Q: What does transition-state theory on optB88-vdW//r²SCAN+rVV10 give for the reaction O-H* + Ta(NtBu)(NMe2)3 → O-Ta(NHtBu)(NMe2)3* (Ta(NtBu)(NMe2)3 = (tert-butylimido)tris(dimethylamido)tantalum) at a full inhibitor layer of (dimethylamino)trimethylsilane (bound by SiMe3(NMe2) + H* → SiC3H9* + C2H7N; 0.7 per nm²) on SiOCH model surface of methylated a-SiO2 (2.8 Si-CH3/nm², 1.4 OH/nm²) (in-plane cell area 1.45 nm², pressure of the gas 10 Pa) (remark: not checked against measurements; one patch of a glass that a learned potential made; the product can fall back, so it assumes a further step that takes 1 s; the slab may have a lower form; with estimated vibrations)?
A: The log10 of the net rate per site in s⁻¹ at 150 °C, ignoring competing reactions is 0.1, the log10 of the net rate per site in s⁻¹ at 250 °C, ignoring competing reactions is -3.0 and the log10 of the net rate per site in s⁻¹ at 350 °C, ignoring competing reactions is -5.4.

Q: What does transition-state theory on rev-vdW-DF2//r²SCAN+rVV10 give for the reaction Ru(EtCp)(NC4H4) → Ru(EtCp)* + NC4H4* (Ru(EtCp)(NC4H4) = (ethylcyclopentadienyl)(pyrrolyl)ruthenium) at a full inhibitor layer of bis(dimethylamino)dimethylsilane (bound by SiMe2(NMe2)2 → SiC6H17N2* + ½ H2; 1.9 per nm²) on bare Ru(0001) (1.57 nm² cell, gas at 10 Pa) (remark: not checked against measurements; from a constrained structure, not a true saddle; the inhibitors move aside, over an unknown barrier; the top may be a constrained point on the way into the layer; with estimated vibrations)?
A: The log10 of the net rate per site in s⁻¹ at 150 °C, ignoring competing reactions is -13.5, the log10 of the net rate per site in s⁻¹ at 250 °C, ignoring competing reactions is -11.2 and the log10 of the net rate per site in s⁻¹ at 350 °C, ignoring competing reactions is -9.8.

Task: estimate the transition-state theory on rev-vdW-DF2//r²SCAN+rVV10 result for the reaction [C2H3O2]* + Mo(CO)6 → [C2H3O2]Mo(CO)5* + CO at a full inhibitor layer of acetic acid (bound by AcOH + NH2* → C2H3O2* + NH3; 4.3 per nm²) on NH2/NH-terminated amorphous Si3N4 (4.3 NH2/nm², 4.3 NH/nm²) (in-plane cell area 1.16 nm², pressure of the gas 10 Pa) (remark: not checked against measurements; its edge-sharing tetrahedra may be unusually reactive; one patch of a glass that a learned potential made; the slab has a lower form; with estimated vibrations).
Answer: log10 of the net rate per site in s⁻¹ at 150 °C, ignoring competing reactions -11.7, log10 of the net rate per site in s⁻¹ at 250 °C, ignoring competing reactions -9.6 and log10 of the net rate per site in s⁻¹ at 350 °C, ignoring competing reactions -8.1